Calculated properties

Task: estimate the r2SCAN+U result for CaCu3SnTc3O12 (space group Pmmn).
Answer: atomic volume 11 A^3/atom

Q: What does rev-vdW-DF2 give for Bi4Te5Se (space group No. 10)?
A: The net magnetic moment μ is 0.0 μB/atom.